trigonal HfLi2P2 (P-3m1); DFT (PBEsol); second-order elastic constant C33: 114.4 GPa; second-order elastic constant C44: 55.10 GPa; polycrystalline Poisson's ratio ν (Hill average): 0.204; longitudinal sound velocity vl (polycrystalline): 5.196 km/s; polycrystalline transverse sound velocity: 3.167 km/s; ΘD (elastic): 410.9 K
tetragonal VNbTa2N4 (P4mm); DFT (PBEsol) (remark: not the ground state; doubtful); second-order elastic constant C33: 564.4 GPa; second-order elastic constant C44: 63.43 GPa; polycrystalline Poisson's ratio ν (Hill average): 0.331; longitudinal sound velocity vl (polycrystalline): 6.625 km/s; polycrystalline transverse sound velocity: 3.333 km/s; ΘD (elastic): 515.4 K
tetragonal Pt2ZrSr (P4/mmm); DFT (PBEsol); second-order elastic constant C33: 162.7 GPa; second-order elastic constant C44: 31.28 GPa; polycrystalline Poisson's ratio ν (Hill average): 0.321; longitudinal sound velocity vl (polycrystalline): 3.674 km/s; polycrystalline transverse sound velocity: 1.885 km/s; ΘD (elastic): 227.1 K
hexagonal Zn4YAl (P6/mmm); hybrid DFT (HSE06); second-order elastic constant C33: 125.3 GPa; second-order elastic constant C44: 25.89 GPa; polycrystalline Poisson's ratio ν (Hill average): 0.296; longitudinal sound velocity vl (polycrystalline): 4.565 km/s; polycrystalline transverse sound velocity: 2.457 km/s; ΘD (elastic): 312.3 K
rhombohedral ordered In0.5Ga0.5AlO3 (R-3); DFT (PBEsol); second-order elastic constant C33: 275.3 GPa; second-order elastic constant C44: 58.33 GPa; polycrystalline Poisson's ratio ν (Hill average): 0.275; longitudinal sound velocity vl (polycrystalline): 7.471 km/s; polycrystalline transverse sound velocity: 4.162 km/s; ΘD (elastic): 628.5 K
hexagonal Zr2S (P6_3/mmc); DFT (r2SCAN); second-order elastic constant C33: 271.5 GPa; second-order elastic constant C44: 80.59 GPa; polycrystalline Poisson's ratio ν (Hill average): 0.271; longitudinal sound velocity vl (polycrystalline): 6.090 km/s; polycrystalline transverse sound velocity: 3.413 km/s; ΘD (elastic): 413.7 K
CuZnGa (P-62m); DFT (PBEsol); second-order elastic constant C33: 127.2 GPa; second-order elastic constant C44: 8.28 GPa; polycrystalline Poisson's ratio ν (Hill average): 0.390
rhombohedral RhRbO2 (R-3m); DFT (PBEsol); second-order elastic constant C33: 189.2 GPa; second-order elastic constant C44: 58.04 GPa; polycrystalline Poisson's ratio ν (Hill average): 0.260; longitudinal sound velocity vl (polycrystalline): 5.716 km/s; polycrystalline transverse sound velocity: 3.254 km/s; ΘD (elastic): 455.5 K
tetragonal TiHfSi (I4/mmm); hybrid DFT (HSE06); second-order elastic constant C33: 314.2 GPa; second-order elastic constant C44: 105.8 GPa; polycrystalline Poisson's ratio ν (Hill average): 0.338
tetragonal GaAgCa2 (P4/mmm); DFT (PBEsol); second-order elastic constant C33: 64.82 GPa; second-order elastic constant C44: 33.54 GPa; polarization-averaged intraband plasma energy: 5.804 eV; Drude plasma frequency for light polarized in the basal plane: 5.908 eV; intraband plasma energy for polarisation parallel to the c axis: 5.590 eV; ρ × λ (directional average): 10.68 10⁻¹⁶ Ω m²
rhombohedral HfAl2MgO6 (R3); DFT (PBEsol); second-order elastic constant C33: 272.5 GPa; second-order elastic constant C44: 99.01 GPa; polycrystalline Poisson's ratio ν (Hill average): 0.268; longitudinal sound velocity vl (polycrystalline): 7.327 km/s; polycrystalline transverse sound velocity: 4.124 km/s; ΘD (elastic): 640.0 K
trigonal Ta2CO (P3m1); hybrid DFT (HSE06); second-order elastic constant C33: 475.4 GPa; second-order elastic constant C44: 76.30 GPa; polycrystalline Poisson's ratio ν (Hill average): 0.351; longitudinal sound velocity vl (polycrystalline): 5.205 km/s; polycrystalline transverse sound velocity: 2.496 km/s; ΘD (elastic): 350.9 K
trigonal SrRb2O2 (P-3m1); PBEsol+D3 (remark: doubtful: it relaxed to a cell whose proportions differ from the given one's by over 8%); second-order elastic constant C33: 24.25 GPa; second-order elastic constant C44: 9.71 GPa; polycrystalline Poisson's ratio ν (Hill average): 0.246
trigonal AlGa3N3P (P3m1); DFT (PBEsol); second-order elastic constant C33: 301.1 GPa; second-order elastic constant C44: 60.96 GPa; polycrystalline Poisson's ratio ν (Hill average): 0.290; theoretical Vickers hardness (Hv, empirical model): 10.49 GPa; longitudinal sound velocity vl (polycrystalline): 6.954 km/s; polycrystalline transverse sound velocity: 3.781 km/s
La2Ni2AsP (P-6m2); DFT (PBEsol); second-order elastic constant C33: 149.3 GPa; second-order elastic constant C44: 53.21 GPa; polarization-averaged intraband plasma energy: 2.555 eV; Drude plasma frequency for light polarized in the basal plane: 2.930 eV; intraband plasma energy for polarisation parallel to the c axis: 1.551 eV; ρ × λ (directional average): 29.44 10⁻¹⁶ Ω m²
tetragonal ordered Cd0.5Zn0.5GeBi2 (I-4); DFT (LDA); second-order elastic constant C33: 60.79 GPa; second-order elastic constant C44: 23.92 GPa; polycrystalline Poisson's ratio ν (Hill average): 0.323; longitudinal sound velocity vl (polycrystalline): 3.020 km/s; polycrystalline transverse sound velocity: 1.546 km/s; ΘD (elastic): 163.2 K
trigonal MoNbSi2 (P3m1); DFT (PBEsol); second-order elastic constant C33: 320.3 GPa; second-order elastic constant C44: 169.0 GPa; polycrystalline Poisson's ratio ν (Hill average): 0.383
trigonal ThNa2Cl6 (P-31m); vdW-DF2; second-order elastic constant C33: 19.74 GPa; second-order elastic constant C44: 4.25 GPa; highest Γ-point phonon frequency of the simulation cell: 273.9 cm⁻¹; polycrystalline Poisson's ratio ν (Hill average): 0.292
Hf2Ta3VC6 (P3m1); DFT (PBEsol); second-order elastic constant C33: 544.0 GPa; second-order elastic constant C44: 244.1 GPa; polycrystalline Poisson's ratio ν (Hill average): 0.212; longitudinal sound velocity vl (polycrystalline): 6.785 km/s; polycrystalline transverse sound velocity: 4.102 km/s; ΘD (elastic): 607.4 K
Ba2Cd3Ag (R-3m); DFT (PBEsol); second-order elastic constant C33: 53.60 GPa; second-order elastic constant C44: 17.06 GPa; polarization-averaged intraband plasma energy: 4.037 eV; Drude plasma frequency for light polarized in the basal plane: 4.122 eV; intraband plasma energy for polarisation parallel to the c axis: 3.863 eV; ρ × λ (directional average): 13.13 10⁻¹⁶ Ω m²
trigonal Bi3Sb2S (P-3m1); DFT (LDA); second-order elastic constant C33: 74.30 GPa; second-order elastic constant C44: 44.58 GPa; polycrystalline Poisson's ratio ν (Hill average): 0.360; longitudinal sound velocity vl (polycrystalline): 3.283 km/s; polycrystalline transverse sound velocity: 1.534 km/s; ΘD (elastic): 168.2 K
hexagonal La3Ca (P-6m2); DFT (PBEsol); second-order elastic constant C33: 54.34 GPa; second-order elastic constant C44: 9.18 GPa; polarization-averaged intraband plasma energy: 3.025 eV; Drude plasma frequency for light polarized in the basal plane: 3.508 eV; intraband plasma energy for polarisation parallel to the c axis: 1.685 eV; ρ × λ (directional average): 16.47 10⁻¹⁶ Ω m²
tetragonal AgPtCd2 (P4/mmm); DFT (PBEsol); second-order elastic constant C33: 146.9 GPa; second-order elastic constant C44: 52.67 GPa; polarization-averaged intraband plasma energy: 6.949 eV; Drude plasma frequency for light polarized in the basal plane: 6.456 eV; intraband plasma energy for polarisation parallel to the c axis: 7.842 eV; ρ × λ (directional average): 11.92 10⁻¹⁶ Ω m²
hexagonal Co3SnGe2 (P6/mmm); DFT (PBEsol); second-order elastic constant C33: 325.3 GPa; second-order elastic constant C44: 88.95 GPa; polycrystalline Poisson's ratio ν (Hill average): 0.253; longitudinal sound velocity vl (polycrystalline): 5.966 km/s; polycrystalline transverse sound velocity: 3.432 km/s; ΘD (elastic): 469.0 K
NbTa2C2 (R-3m); hybrid DFT (HSE06); second-order elastic constant C33: 540.7 GPa; second-order elastic constant C44: 183.8 GPa; polycrystalline Poisson's ratio ν (Hill average): 0.231; longitudinal sound velocity vl (polycrystalline): 6.580 km/s; polycrystalline transverse sound velocity: 3.890 km/s; ΘD (elastic): 550.5 K
tetragonal NiTiSi2 (P4/nmm); hybrid DFT (HSE06); second-order elastic constant C33: 215.4 GPa; second-order elastic constant C44: 123.0 GPa; polycrystalline Poisson's ratio ν (Hill average): 0.250; longitudinal sound velocity vl (polycrystalline): 7.127 km/s; polycrystalline transverse sound velocity: 4.114 km/s; ΘD (elastic): 576.7 K
hexagonal Sn2Ti3Zr3P (P-62m); DFT (PBEsol); second-order elastic constant C33: 185.8 GPa; second-order elastic constant C44: 96.67 GPa; polycrystalline Poisson's ratio ν (Hill average): 0.263; longitudinal sound velocity vl (polycrystalline): 5.860 km/s; polycrystalline transverse sound velocity: 3.322 km/s; ΘD (elastic): 413.6 K
hexagonal ordered Ba0.25Ca0.75O (P6_3/mmc); DFT (PBEsol); second-order elastic constant C33: 247.3 GPa; second-order elastic constant C44: 33.81 GPa; highest Γ-point phonon frequency of the simulation cell: 571.3 cm⁻¹; polycrystalline Poisson's ratio ν (Hill average): 0.301; longitudinal sound velocity vl (polycrystalline): 5.962 km/s; polycrystalline transverse sound velocity: 3.180 km/s
Ba2IrAuN (P4/mmm); hybrid DFT (HSE06); second-order elastic constant C33: 339.4 GPa; second-order elastic constant C44: 19.24 GPa; polycrystalline Poisson's ratio ν (Hill average): 0.284; longitudinal sound velocity vl (polycrystalline): 3.589 km/s; polycrystalline transverse sound velocity: 1.973 km/s; ΘD (elastic): 223.7 K
rhombohedral SnPb3STe3 (R3m); DFT (PBEsol); second-order elastic constant C33: 68.85 GPa; second-order elastic constant C44: 47.41 GPa; polycrystalline Poisson's ratio ν (Hill average): 0.252; longitudinal sound velocity vl (polycrystalline): 3.338 km/s; polycrystalline transverse sound velocity: 1.921 km/s; ΘD (elastic): 202.8 K
hexagonal BaLiAs (P-6m2); optB88-vdW; second-order elastic constant C33: 78.81 GPa; second-order elastic constant C44: 17.61 GPa; polycrystalline Poisson's ratio ν (Hill average): 0.225; longitudinal sound velocity vl (polycrystalline): 3.893 km/s; polycrystalline transverse sound velocity: 2.320 km/s; ΘD (elastic): 254.0 K
trigonal Tl3ClBr2 (P-3m1); DFT (PBEsol); second-order elastic constant C33: 25.59 GPa; second-order elastic constant C44: 14.84 GPa; polycrystalline Poisson's ratio ν (Hill average): 0.348; longitudinal sound velocity vl (polycrystalline): 2.188 km/s; polycrystalline transverse sound velocity: 1.057 km/s; ΘD (elastic): 109.1 K